Within rVV10, ilmenite-type TiSnO3 (R-3, No. 148) is found to have a formation energy of -2.5 eV/atom. Within DFT-HSE06, GaAgMgCa (F-43m, No. 216) is found to have a theoretical band gap of 0.0 eV. Within DFT-r2SCAN, the (100) alpha-AuTi surface (slab thickness = 5.0 Å) is found to have a surface energy of 2.0 J/m2. Bi substituting for Mo in MoReSn2S8 (P-6m2) (1 in 4) was studied in rVV10, where its density of states within about 0.4 eV of the Fermi level equals 0.302 states/eV per atom.